We ran hybrid DFT (HSE06) on PbSnBeSe3 (lead tin beryllium selenide) (space group No. 107) and found that its calculated bandgap is 0.31 eV.
When Rb2KI3Br6 (space group No. 12) is calculated with PET-OMAD-S (machine-learned potential), the mean atomic volume is 36.1 A^3/atom.
We ran DFT (r2SCAN) on RePt3O6 (rhenium platinum oxide) (space group No. 65) and found that its formation energy per atom is -0.56 eV/atom.
We ran DFT (r2SCAN) on Cd4Hf3SnO12 (cadmium hafnium tin oxide) (space group No. 2) (uniaxial [001] strain of -1.5%) and found that its median optical transition energy is 8.556 eV, its E_strained − E_unstrained is 2.482 meV atom⁻¹ and its uniaxial stress (tension positive) is -4.162 GPa.